Calculated properties

Formula; Space group; System; Method; Result
In2YCsI4Br2; P1; [001] axis strained uniaxially by +2%; HLE17; calculated minimum direct energy gap 2.725 eV
ZnBiS2Cl; C2/m; -; DFT (PBEsol); θD^el 257.4 K
BiSeBr; P63mc; +1.5% biaxial strain in the (0001) plane; rVV10; cell volume per atom 32.7 A^3/atom
WBi6O12; R-3; -; DFT (r2SCAN); "mean high-frequency relative permittivity 6.025; mean long-wavelength refractive index 2.455; extraordinary minus ordinary refractive index 0.010"